crystal	symmetry	case	functional	remark	relative formation energy of Al (most stable site = 0) under extreme W-rich conditions, at which a native defect forms at no energy cost [eV]	relative formation energy of Al (most stable site = 0) under extreme Si-rich conditions, at which a native defect forms at no energy cost [eV]	defect formation energy relative to the lowest-energy Al site, with chemical potentials halfway between their extremes [eV]
WSi₂ (tungsten disilicide)	No. 139	Al at the W position (Al_{W})	DFT-PBEsol	not checked against measurements	6.98	0.00	3.03